Calculated properties

| crystal | case | functional | result |
|---|---|---|---|
| h-BN-like bulk AlN (layers kept flat) with 50 cat.% Sc overall and alternating Sc-containing and Sc-free basal planes | stress-free, Al24Sc24N48 cell | r2SCAN+rVV10 | effective coordination number of Sc 4.8; mean bond length of Sc 2.074 Å; effective coordination number of Al 4.8; mean bond length of Al 2.074 Å; effective coordination number of N 4.8; mean bond length of N 2.074 Å |
| t-phase HfO2 (space group P42/nmc) with 3.12 cation% Sc and 3.12 cation% Nb | stress-free, one quasi-random Hf30ScNbO64 cell | r2SCAN+rVV10 | effective coordination number of Sc 6.4; mean bond length of Sc 2.162 Å; effective coordination number of Hf 6.6; mean bond length of Hf 2.137 Å; effective coordination number of Nb 4.3; mean bond length of Nb 1.925 Å |